Simulation summary

According to GGA-PBEsol, a two-dimensional structure of hafnium zirconium vanadium selenide (HfZrVSe6) (remark: doubtful: it includes the strain energy of another functional's geometry) has an energy of mixing from Hf2VSe6 and Zr2VSe6 as such sheets of -0.047 meV/atom. According to r²SCAN+SOC, P substituting for Si (next to 1 Ge and 3 Sn) in Si2GeSn in R3m (1 in 14) (remark: doubtful: it includes the strain energy of another functional's geometry) has a substitution energy of 0.09 eV. At the PBE+D3(BJ) level, a two-dimensional structure of S3SeSnV in P21/m, No. 11 (1 layer) shows a mean distance to the nearest neighbour of 2.425 Å, a height between the outermost atoms of 3.071 Å, a lattice constant a of 3.416 Å and a lattice constant b of 6.389 Å. At the HSEsol level, the (110) surface of zinc-blende AlAs in F-43m (6.0 Å film) shows a calculated smallest direct gap of 1.183 eV. Experimentally, bulk AlAs (F-43m) has a smallest direct gap of 3.1 eV.